First-principles data

Formula  Symmetry  Functional  Result
Zr2Pt2Sn  P42/mnm  r2SCAN  ΔH_f -1.06 eV per atom
SnI2F2  P2/c  r²SCAN+rVV10  calculated bandgap 1.39 eV
MnSnO4  P21/c  r²SCAN+U  magnetic moment per atom 0.00 μB/atom
Cs2TeO4  Pnma  r2SCAN  cell volume per atom 23.9 Å³/atom
MnAsO4·H2O  C2/c  r2SCAN  calculated min. direct gap 1.87 eV
LiCu3TiS4  P-43m  PBE  calculated min. direct gap 1.93 eV
TiTaC2  P6_3/mmc  r2SCAN  magnetic moment per atom 0.00 μB/atom
NaAuSe  Fddd  r²SCAN+rVV10  compression modulus 34 GPa
MgZr2Nb  Fm-3m  PBE  ρ_calc 5.96 g/cm3; formation energy with respect to competing phases 116 meV atom⁻¹; E_coh 5.11 eV per atom; electronic DOS g(E_F) 1.10 per eV per atom
LiMnBi  P4/nmm  r²SCAN with spin-orbit coupling in second variation  r2SCAN orbital moment on the atom with the largest magnetic moment 0.081 μB
As3PTeS4  P21/m  r²SCAN+D4  magnetic moment per atom 0.00 μB/atom
Ca2Mn3O8  C2/m  r²SCAN+U  ρ_calc 4.13 g/cm3; formation energy with respect to competing phases -53 meV atom⁻¹